| formula | space group | system | theory | energy relative to the unstrained structure [meV/atom] | average in-plane stress (σxx + σyy)/2 (tensile > 0) [GPa] |
|---|---|---|---|---|---|
| ordered Ga0.5Al0.5P0.25As0.75 | No. 42 | (001)-plane biaxial strain: +1.5% | GGA-PBEsol | 3.492 | 1.659 |